{"compound": "SrCa3Hf4O12", "space_group": "No. 6", "method": "r2SCAN meta-GGA", "bulk elastic modulus [GPa]": 169}
{"compound": "HfGe3O8", "space_group": "No. 164", "method": "DFT (PBEsol)", "bulk elastic modulus [GPa]": 190}
{"compound": "Ga2O3", "space_group": "P-3m1", "method": "r2SCAN+rVV10", "bulk elastic modulus [GPa]": 92, "lab value": "Ga2O3 (β, C2/m): bulk modulus 185 GPa (Voigt average from measured single-crystal stiffnesses)"}
{"compound": "Zr2Ti3N6", "space_group": "No. 2", "method": "r2SCAN meta-GGA", "bulk elastic modulus [GPa]": 234}
{"compound": "Li4NiSn4O12", "space_group": "No. 12", "method": "r2SCAN meta-GGA", "bulk elastic modulus [GPa]": 98}
{"compound": "Mn6SnO8", "space_group": "Fm-3m", "method": "r2SCAN meta-GGA", "bulk elastic modulus [GPa]": 140}
{"compound": "KYThTiO6", "space_group": "No. 129", "method": "r2SCAN+rVV10", "bulk elastic modulus [GPa]": 128}
{"compound": "B2 HfCo", "space_group": "Pm-3m", "method": "r2SCAN meta-GGA", "bulk elastic modulus [GPa]": 152}
{"compound": "Ta3Nb2S2", "space_group": "I4/mmm", "method": "r2SCAN meta-GGA", "bulk elastic modulus [GPa]": 94}
{"compound": "RuPtAs", "space_group": "No. 225", "method": "r2SCAN+rVV10", "bulk elastic modulus [GPa]": 223}
{"compound": "Si4O7", "space_group": "No. 15", "method": "r2SCAN meta-GGA", "bulk elastic modulus [GPa]": 119}
{"compound": "TiZnGa2", "space_group": "No. 131", "method": "r2SCAN meta-GGA", "bulk elastic modulus [GPa]": 119}
{"compound": "ordered In1.5Ga0.5O3", "space_group": "No. 206", "method": "r2SCAN meta-GGA", "bulk elastic modulus [GPa]": 177}
{"compound": "MoReSi3", "space_group": "No. 107", "method": "r2SCAN meta-GGA", "bulk elastic modulus [GPa]": 243}
{"compound": "Sc3Mo2Tl2B8", "space_group": "No. 187", "method": "r2SCAN meta-GGA", "bulk elastic modulus [GPa]": 159}
{"compound": "V3Ni10Zn", "space_group": "No. 12", "method": "r2SCAN meta-GGA", "bulk elastic modulus [GPa]": 226}
{"compound": "Ba3(O2)7", "space_group": "No. 38", "method": "r2SCAN+rVV10", "bulk elastic modulus [GPa]": 41}
{"compound": "Sc2Hf2GeSe8", "space_group": "C2/m", "method": "r2SCAN meta-GGA", "bulk elastic modulus [GPa]": 41}
{"compound": "Ca2ZnHfO5", "space_group": "No. 62", "method": "r2SCAN meta-GGA", "bulk elastic modulus [GPa]": 128}
{"compound": "CsLaRu4As4", "space_group": "No. 99", "method": "r2SCAN meta-GGA", "bulk elastic modulus [GPa]": 47}
{"compound": "CsLiGa2Te2Se2", "space_group": "No. 119", "method": "r2SCAN+rVV10", "bulk elastic modulus [GPa]": 35}
{"compound": "SbS", "space_group": "No. 164", "method": "r2SCAN+D4", "bulk elastic modulus [GPa]": 31}
{"compound": "Sc2RuGa", "space_group": "Fm-3m", "method": "r2SCAN meta-GGA", "bulk elastic modulus [GPa]": 122}
{"compound": "Hf2BN", "space_group": "No. 166", "method": "r2SCAN meta-GGA", "bulk elastic modulus [GPa]": 234}